crystal  system  functional  remark  result
(101) surface of α-cristobalite SiO₂ with 4.9 Q³ silanols per nm²  reaction O-H* + SiH2I2 → O-SiHI2* + H2 (first ligand exchange), 1.63 nm² cell  HSE06-D3(BJ)//r2SCAN+rVV10  -  E_LUMO − E_vac of the slab after reaction, with any gaseous byproduct removed -1.95 eV
Ge(111), with one H on each top Ge atom  etch step (*Ge)3GeH + HF(g) → (*Ge)3GeF + H2(g) (HF replacing H), 1.25 nm² cell  r2SCAN+rVV10  its k-points omit Γ, so the gap may be too wide  vacuum-referenced energy of the slab's lowest unoccupied state after reaction and desorption of any volatile product -3.51 eV